Simulation summary

crystal & space group & method & computed largest energy gap near the Fermi level [eV] & computed HOMO-LUMO gap [eV] \\
\hline
cadmium carbodiimide & R-3m, rhombohedral & LDA & 2.128 & 2.128 \\